Computed values

When carbon substituting for oxygen near the interface of amorphous SiO2 on amorphous InGaZnO4, model 2 (depth in a-InGaZnO4 = 6.6 Å, relative to interface 1) is calculated with HSE (remark: one site in one model; one charge is only metastable; the glass itself may hold the carrier; includes a wider rearrangement of the stack; an unsure charge correction; this method missed its lab check), the defect level (+6/+4) above EV of a-InGaZnO4 is 2.63 eV.